DFT results

crystal	symmetry	case	method	remark	result
HfMo2C3	P-3m1	-	HISS+SOC	-	calculated bandgap 0.0 eV
monoclinic MgSc2In	C2/m	-	HSE	-	calculated bandgap 0.0 eV
monoclinic Au2InAlS2Se2	C2	-3% (010) biaxial strain	GGA-PBEsol	-	strain energy 8.267 meV per atom; mean in-plane stress σ_∥ (positive = tensile) -1.958 GPa
tetragonal Zr2PtSi2	P4/mbm	-	r²SCAN	-	300 K lattice-scattering resistivity in the basal plane 86.86 μΩ-cm; 300 K lattice-scattering resistivity along c 91.63 μΩ-cm; electron-phonon coupling parameter 0.549; electronic mean free path ℓ at room temperature 4.071 nm
monoclinic LiH3S2	C2/m	-	SevenNet-0+D3(BJ) (machine-learned potential)	-	ΔH_f -0.5 eV atom⁻¹
cubic CuAlSn	F-43m	-	PET-OMat-S (machine-learned potential)	-	minimum optical phonon frequency ω_min at the Γ point (imaginary modes negative) 170.8 cm⁻¹
BaPtS6	P-1	-	MS0	doubtful	electron effective mass 0.86 m0
monoclinic Ca3La3As2PS3	Cm	-	HSE	-	ΔH_f -2.0 eV atom⁻¹
cubic Rh2CuV	Fm-3m	at the lattice parameters of Rh2CuPb	r²SCAN+SOC	-	average Fermi velocity 2.412 10⁵ m/s
trigonal CdZn7S6Se2	P3m1	-	Stillinger-Weber (force field)	-	bulk modulus B 81 GPa
Nb3Rh	Fm-3m	-	r²SCAN	-	minimum optical phonon frequency ω_min at the Γ point (imaginary modes negative) 168.7 cm⁻¹; electron-phonon coupling parameter 0.379; electronic mean free path ℓ at room temperature 7.529 nm
tetragonal Sr3Sc2O5Te	P4/mmm	-	GGA-PBEsol	-	mean atomic volume 17 Å^3/atom